We ran r2SCAN+rVV10 on a W atom (in a molecule with no bond to the surface; bonded to 4 N) of intact adsorbed W(NtBu)2(NMe2)2 on α-cristobalite SiO2(101) with 4.9 single silanols per nm² (coverage 0.61 per nm²) and found that its smallest bond length d(W–N) is 1.75 Å, its maximum W–N bond length is 2.01 Å and its height z (z = 0 at the top heavy atom of the adsorbate-free surface) is 3.0 Å.